Calculated properties

- LiNa3I4 in P-43m, cubic: PBE0@PBE calculated Eg 5.50 eV
- beta-FeB in Pnma, orthorhombic, magnetic moments reversed on every other (010) plane: LDA magnetic moment 0.00 μ_B/atom [measured: FeB (FeB type, Pnma): saturation moment per atom = 0.56 μB (bulk magnetic measurements)]